a shorted capacitor of polar (Pca21) Hf0.5Zr0.5O2 (001) between Si-ended CoSi2(001) electrodes, 8 cation planes thick, ordered alloy, fluorite-type CoSi2 strained to fit the film, abrupt single-domain model, polarization counted from cubic fluorite, with 1/2 H added for each outermost cation at its top interface, polarized toward the top interface by TASK on r²SCAN+rVV10 geometries (remark: the same calculation in HSE06 missed its lab check; the electrode is strained by up to 5.1%) → Φ$_{n}$ (P pointing away from the interface) 1.80 eV, electron SBH at the interface on the head side of the polarization vector 1.25 eV, p-type Schottky barrier with polarisation pointing away from the interface 3.52 eV, hole Schottky barrier height with polarization pointing toward the interface 4.07 eV